First-principles data

With optB88-vdW, we obtain for Cd2 Pb1 Se2 Sn5 Te6 (space group Fmmm) (remark: doubtful: it includes the strain energy of another functional's geometry) an energy of mixing ΔE_mix (reference states: Pb3CdSeTe3 and Sn3CdSeTe3, both in space group Pmmm) of -1.302 meV/atom.